Computed values

Ti8W7 intermetallic (P42/mnm) was studied in r²SCAN, where its calculated density equals 11.38 g cm⁻³, its energy above the convex hull of competing phases equals 122 meV/atom, its cohesive energy of the solid equals 6.14 eV per atom and its electronic density of states at the Fermi level N(EF) equals 0.70 per eV per atom.